F substituting for one Rh atom at a depth of 1.8 Å in Rh(100) by BEEF-vdW on rescaled rev-vdW-DF2 geometries (remark: the same calculation in rev-vdW-DF2 missed its lab check on pure metals; metastable, as the impurity lies over 1 eV lower away from the site) => ΔE for host + HF(g) → host with F replacing one Rh + ½ H2(g) + Rh(s) 3.56 eV, E_segr from a like site at 3.7 Å depth to this site (negative if exothermic) 0.07 eV
aluminum nitride (AlN), N_i, charge +2, spin 1/2, about C1 symmetry, nucleus: N with 4 Al at 1.82 to 1.91 Å, 2.84 Å from the atom with the most spin by r2SCAN on HSE06 geometries (remark: in a test radical the isotropic part was over 25% off the all-electron value) => isotropic part of the nitrogen-14 hyperfine tensor 6.46 MHz, dipolar hyperfine coupling T of ¹⁴N (A∥ = A_iso + 2T) 1.91 MHz
amorphous phase of InGaZnO4 (3 K/ps quench), O atom (bonded to 2 In, 1 Ga and 1 Zn; 3.17 Å from the defect) at an O vacancy (charge +2; the missing O was bonded to 1 In, 2 Ga and 1 Zn; nearest metals In at 2.2 Å, Zn at 2.4 Å, Ga at 2.5 Å, Ga at 2.8 Å and In at 3.1 Å) by HSE06 on r2SCAN geometries (remark: such values missed their lab check; a learned potential made the glass) => ¹⁷O C_Q 4.41 MHz
am-Al2O3 with a surface OH concentration of 7.2 per nm², C atom (in CO2; bonded to 2 O, and to O of the surface) of reacted CO2 (turned into CHO3 (with OH from the slab, on Al)), adsorption density 0.90 nm⁻² by r2SCAN+rVV10 (remark: one small patch, and a learned potential made the glass; the surface is metastable, as it has a lower form; other products may be lower) => shortest C–O bond 1.24 Å, max. C-O bond distance 1.28 Å, C–O bond length to the surface 1.34 Å, Δz above the uppermost heavy atom of the adsorbate-free surface 0.4 Å
densified amorphous SiO2, one Ar atom, at one cell's lowest site, centred 2.76 Å from the nearest atom of the undisturbed glass, closest contact Ar to O 2.88 Å by r2SCAN+rVV10 (remark: not checked against measurements; the glass is a bond-switching model) => solution energy (relative to the free gas, negative if bound) 0.03 eV, zero-point energy correction to the solution energy 0.02 eV
gaseous HCS, name: thioformyl radical by binary-encounter-Bethe (BEB) theory on Hartree-Fock orbitals with an ωB97M-V threshold (remark: not checked against measurements) => total electron-impact ionization cross section at 70 eV 5.75 Å², total electron-impact ionization cross section at 100 eV 5.44 Å², total electron-impact ionization cross section at 200 eV 4.15 Å², total electron-impact ionization cross section at 500 eV 2.35 Å², total electron-impact ionization cross section at 1000 eV 1.41 Å²
surface step NH* + O* → OH* + N* over Si-terminated NiSi2(111) by harmonic transition-state theory on optB88-vdW//rev-vdW-DF2 (remark: the same calculation in rev-vdW-DF2 missed its lab check on barriers; a lower minimum than the products' lies just after the saddle) => log10 k_b (s⁻¹ per site, unit coverages) at 300 °C 12.0
amorphous 5:1:6 indium-gallium-zinc oxide, Zn atom (bonded to 5 O; 3.95 Å from the defect) at an O vacancy holding one H (charge +1; as H on metal; the missing O was bonded to 2 In and 2 Zn; nearest metals Zn at 2.0 Å, In at 2.2 Å, Zn at 2.2 Å, In at 2.3 Å and Ga at 3.7 Å) by HSE06 on r2SCAN geometries (remark: such values missed their lab check; a learned potential made the glass) => electric quadrupole interaction constant C_Q(⁶⁷Zn) 22.3 MHz